{"formula": "SrZnB₂O₅", "sg": "C2", "xc": "DFT-r2SCAN", "crystal density [g cm⁻³]": 3.98, "ΔE vs. competing phases [meV per atom]": 18, "cohesive energy per atom [eV per atom]": 5.90}
{"formula": "HoFeCo", "sg": "Imma", "xc": "DFT-r2SCAN", "remark": "4f moments left out", "maximum magnetic moment on an individual atom [μ_B]": 2.66, "saturation magnetic polarisation J_s [T]": 0.78, "abs(P(E_F)) [%]": 39, "energy by which FM order is favored over the best competing order [meV per magnetic atom]": 109}